Computed values

According to transition-state theory on ωB97M-V//r2SCAN+rVV10, phenol adsorbed on methylated a-SiO₂ (SiOCH model) with 2.8 Si-CH₃ and 1.4 OH per nm² (1.45 nm² supercell, gas pressure 10 Pa) (remark: not checked against measurements; one patch of a glass that a learned potential made; the slab may have a lower form) has a log10 of the equilibrium fractional coverage of the molecular (non-dissociated) precursor state at 250 °C, ignoring its reactions of -5.6. According to transition-state theory on optB88-vdW//r2SCAN+rVV10, tricarbonyl(trimethylenemethane)ruthenium adsorbed on a full inhibitor layer of aniline (bound by aniline → C6H6N* + H*; 4.5 per nm²), less one molecule per cell, on clean C54-TiSi₂(001) (1.57 nm² supercell, gas pressure 10 Pa) (remark: not checked against measurements; the slab has a lower form; with estimated vibrations) has a log10 of the equilibrium fractional coverage of the molecular (non-dissociated) precursor state at 250 °C, ignoring its reactions of -6.5.